Computed values

hybrid DFT (HSE06) gives a neutral Si vacancy in SiGe in P3m1 (36-atom cell) (remark: doubtful) a net magnetic moment of the simulation cell (spin only) of 0.000 μB. DFT (PBEsol) gives Ga substituting for Si in β-Y2Si2O7 in C2/m (25% Ga) a net magnetic moment of the simulation cell (spin only) of 1 μB and a max. atomic spin moment ms of 0.203 μB. revPBE predicts that S on the N site (site 2 of 7) in Y₃Sc₂Al₂N₇ in R3m, no. 160 (1 out of 21) (remark: doubtful) has a net magnetic moment of the simulation cell (spin only) of 0.000 μB and a max. atomic spin moment ms of 0.000 μB. DFT (r2SCAN) gives P on the S site (next to 2 Zn) in MgCd₂ZnS₂O₂ in Amm2, no. 38 (1 out of 8) a net magnetic moment of the simulation cell (spin only) of 1 μB and a max. atomic spin moment ms of 0.253 μB. LAK predicts that neutral O in an interstitial position in MnSe in P3̄m1, no. 164 (36-atom supercell) has a net magnetic moment of the simulation cell (spin only) of 0.001 μB and a max. atomic spin moment ms of 4.276 μB. DFT (PBEsol) gives a neutral Al vacancy defect (next to 1 As and 3 P) in In₂Al₂P₃As in Pm, no. 6 (32-atom supercell) (remark: doubtful: the moment doesn't fit the electron count, so bands are partly filled on this k-mesh) a net magnetic moment of the simulation cell (spin only) of 0.613 μB and a max. atomic spin moment ms of 0.040 μB. DFT (PBEsol) predicts that Ga on the Zn site in MgZnSi₂O₆ in R3, no. 146 (1 out of 4) has a net magnetic moment of the simulation cell (spin only) of 0.924 μB. DFT (LDA) predicts that Mn on the Zn site in MgCd₂ZnS₄ in P3m1, no. 156 (1 out of 4) has a net magnetic moment of the simulation cell (spin only) of 4.993 μB and a max. atomic spin moment ms of 4.186 μB. DFT (PBEsol) predicts that a neutral Ti vacancy defect (next to 12 Co, 2 Nb and 2 Ti) in Ti₂NbWCo₈ in Pmm2, no. 25 (24-atom supercell) (remark: doubtful) has a net magnetic moment of the simulation cell (spin only) of 1.831 μB. DFT (PBEsol) predicts that neutral H in an interstitial position in HfZr₂TiO₈ in Pm, no. 6 (24-atom supercell) has a net magnetic moment of the simulation cell (spin only) of 1 μB and a max. atomic spin moment ms of 0.260 μB. DFT (LDA) gives C on the N site (site 4 of 4) in α-Ge₃N₄ (1 out of 16) a net magnetic moment of the simulation cell (spin only) of 1 μB and a max. atomic spin moment ms of 0.251 μB. DFT (LDA) predicts that neutral F in an interstitial position in MoSeTe in P6̄m2, no. 187 (24-atom supercell) (remark: doubtful: the moment doesn't fit the electron count, so bands are partly filled on this k-mesh) has a net magnetic moment of the simulation cell (spin only) of 0.649 μB and a max. atomic spin moment ms of 0.105 μB. DFT (PBEsol) gives a neutral Sb-on-Ni antisite in half-Heusler LuNiSb in F-43m (24-atom cell) (remark: doubtful) a net magnetic moment of the simulation cell (spin only) of 0.287 μB and a max. atomic spin moment ms of 0.024 μB. DFT (PBE) gives N on the O site (next to 1 Mo) in WMoO₆ in P4/n, no. 85 (8.33% N doping) a net magnetic moment of the simulation cell (spin only) of 0.994 μB and a max. atomic spin moment ms of 0.317 μB. HSE06+D3(BJ) predicts that Ge on the Al site (site 2 of 4) in Al₄Te₂SeS in P3m1, no. 156 (1 out of 16) (remark: doubtful) has a net magnetic moment of the simulation cell (spin only) of 0.500 μB and a max. atomic spin moment ms of 0.014 μB. DFT (PBE) gives a neutral N vacancy (next to 3 Al and 1 Sc) in ScAlN2 in P3m1 (36-atom cell) a net magnetic moment of the simulation cell (spin only) of 1 μB and a max. atomic spin moment ms of 0.097 μB. revPBE gives a neutral Al-on-As antisite in Al₂PAs in R3m, no. 160 (biaxial ε∥ = +1.2% in (0001) ({111} in cubic indices), 28 atoms/cell) a net magnetic moment of the simulation cell (spin only) of 2 μB and a max. atomic spin moment ms of 0.139 μB. DFT (PBEsol) gives a neutral In vacancy defect (site 2 of 2) in In₂AlN₃ in P3m1, no. 156 (24-atom supercell) (remark: doubtful: the cell isn't fully relaxed) a net magnetic moment of the simulation cell (spin only) of 2.736 μB and a max. atomic spin moment ms of 0.454 μB. DFT (r2SCAN) gives a neutral Al vacancy defect (site 2 of 2) in Al₂TaNbO₈ in Pnc2, no. 30 (48-atom supercell) (remark: doubtful) a net magnetic moment of the simulation cell (spin only) of 3 μB. r²SCAN+rVV10 gives Te on the Br site in BiBr₃ in P3̄1m, no. 162 (16.7% Te doping) a net magnetic moment of the simulation cell (spin only) of 1 μB and a max. atomic spin moment ms of 0.466 μB. DFT (PBE) gives a neutral Se vacancy defect in HfSSe in P3̄m1, no. 164 (24-atom supercell) (remark: doubtful: the moment doesn't fit the electron count, so bands are partly filled on this k-mesh) a net magnetic moment of the simulation cell (spin only) of 1.512 μB and a max. atomic spin moment ms of 0.494 μB. DFT (LDA) gives a neutral Mo-on-Se antisite (site 1 of 7) in W2Mo2Se7Te in Cm (24-atom cell) a net magnetic moment of the simulation cell (spin only) of 2 μB and a max. atomic spin moment ms of 1.593 μB. r²SCAN+D3(BJ) gives Sb on the Ge site in Ge₃Si₃N₈ in P6̄, no. 174 (1 out of 6) (remark: doubtful) a net magnetic moment of the simulation cell (spin only) of 0.336 μB and a max. atomic spin moment ms of 0.068 μB. DFT (PBEsol) gives a neutral Si vacancy defect in Ge₃Si in P4̄m2, no. 115 (32-atom supercell) (remark: doubtful) a net magnetic moment of the simulation cell (spin only) of 0.367 μB and a max. atomic spin moment ms of 0.012 μB. DFT (r2SCAN) gives Mn on the Ti site (next to 5 N) in TiNbCN in P6̄m2, no. 187 (16.7% Mn doping) (remark: doubtful) a net magnetic moment of the simulation cell (spin only) of 3.84 μB. DFT (r2SCAN) gives a neutral O vacancy defect (next to 2 Nb) in CsNbWO₆ in Imma, no. 74 (36-atom supercell) (remark: doubtful) a net magnetic moment of the simulation cell (spin only) of 2 μB. PW91+U gives vanadium on the Ti site in cubic SrTiO₃ in Pm3̄m, no. 221 (25% V doping) a net magnetic moment of the simulation cell (spin only) of 1 μB and a max. atomic spin moment ms of 0.714 μB. DFT (PBE) gives Pb on the Ga site (site 2 of 3) in InGa₃O₆ in Cm, no. 8 (16.7% Pb doping) (remark: doubtful) a net magnetic moment of the simulation cell (spin only) of 0.371 μB and a max. atomic spin moment ms of 0.087 μB. DFT (LDA) gives a neutral F interstitial in TiSn3O8 in C222 (36-atom cell) a net magnetic moment of the simulation cell (spin only) of 1 μB and a max. atomic spin moment ms of 0.661 μB. DFT (PBE) predicts that Hf substituting for Ce in CeCuZnP2 in P3m1 (16.7% Hf) (remark: doubtful: the moment doesn't fit the electron count, so bands are partly filled on this k-mesh) has a net magnetic moment of the simulation cell (spin only) of 4.877 μB and a max. atomic spin moment ms of 0.863 μB. DFT (PBEsol) gives Ge on the Ga site (site 5 of 5) in InGa₅P₂As₄ in P3m1, no. 156 (1 out of 15) (remark: doubtful) a net magnetic moment of the simulation cell (spin only) of 0.047 μB and a max. atomic spin moment ms of 0.006 μB. DFT (PBE) predicts that the neutral La self-interstitial in hexagonal La₂O₃ in P3̄m1, no. 164 (30-atom supercell) (remark: doubtful: the moment doesn't fit the electron count, so bands are partly filled on this k-mesh) has a net magnetic moment of the simulation cell (spin only) of 0.625 μB and a max. atomic spin moment ms of 0.058 μB.